Calculated properties

With PBEsol+SOC, we obtain for ordered Ta₀.₅Nb₀.₅Ru in P4/mmm (+2.25% (001) biaxial strain) a density of states within about 0.2 eV of the Fermi level of 0.991 states/eV per atom.

Calculations on Ge₃Pd₃PtSi in Pm (with the lattice vectors of PtNi₃SiGe₃) with GGA-PBE yield a density of states within about 0.2 eV of the Fermi level of 0.219 states/eV per atom.

Calculations on CGe₂Si₂Zr in P3m1 with PW91 yield a density of states within about 0.2 eV of the Fermi level of 0.467 states/eV per atom.

Calculations on FeCo2Pt in Pmmm with DFT-LDA yield a density of states within about 0.2 eV of the Fermi level of 1.127 states/eV per atom, a mean Fermi velocity of 2.790 10⁵ m/s, a spin polarisation near the Fermi level of -38.89 % and a largest spin moment on one atom of 2.486 μB.